AuAgBa4O6 (space group Cmcm, orthorhombic) | GW (G0W0 from r2SCAN) | theoretical least direct gap 3.63 eV | quasiparticle weight at valence top 0.75 | quasiparticle weight at conduction bottom 0.77 | theoretical band gap with spin-orbit coupling 3.33 eV | theoretical least direct gap with spin-orbit coupling 3.64 eV
Cs3YBi2S6 (space group C2/m) | hybrid DFT (HSE06) | theoretical least direct gap 2.67 eV | theoretical band gap with spin-orbit coupling 2.10 eV | theoretical least direct gap with spin-orbit coupling 2.10 eV
SrB2Se4 (space group Cc, monoclinic) | hybrid DFT (HSE06) | theoretical least direct gap 3.25 eV | theoretical band gap with spin-orbit coupling 3.01 eV
Cr4O2SeS (space group Pm, monoclinic) | hybrid DFT (HSE06) | theoretical least direct gap 2.10 eV
SrWF6 (space group P-1) | hybrid DFT (HSE06) | theoretical least direct gap 2.35 eV
CoAlF6 (space group P-1) | hybrid DFT (HSE06) | theoretical least direct gap 3.97 eV
PuTlH2Br8 (space group P-1, triclinic) | hybrid DFT (HSE06) | theoretical least direct gap 1.08 eV
PmPrTl2Se4 (space group P2/m, monoclinic) | hybrid DFT (HSE06) (remark: 4f levels left out) | theoretical least direct gap 1.76 eV | theoretical band gap with spin-orbit coupling 1.58 eV | theoretical least direct gap with spin-orbit coupling 1.72 eV
GaTl2NaBr4 (space group P2/m, monoclinic) | hybrid DFT (HSE06) | theoretical least direct gap 2.27 eV | theoretical band gap with spin-orbit coupling 2.05 eV | theoretical least direct gap with spin-orbit coupling 2.12 eV
Ag2Bi2SeS3 (space group Imm2) | hybrid DFT (HSE06) | theoretical least direct gap 0.65 eV | theoretical band gap with spin-orbit coupling 0.00 eV
SrCaS2O8 (space group P-3m1, trigonal) | DFT (r2SCAN) | theoretical least direct gap 5.95 eV
monoclinic MnSb2S4 | hybrid DFT (HSE06) | theoretical least direct gap 2.07 eV | theoretical band gap with spin-orbit coupling 1.77 eV [expt.: MnSb2S4 (phase not stated): band gap 1.0 eV (600 to 750 K, thermal gap, electrical conductivity)]